DFT results

SiAl2 (10-10) surface (#164), 22.2 Å slab
functional: MACE-MPA-0 (machine-learned potential)
surface energy per unit area: 0.75 J/m^2

Si2CGe (P3m1), (11-20) surface, 3.5 Å film
functional: PET-OMat-S (machine-learned potential)
surface energy per unit area: 0.39 J/m^2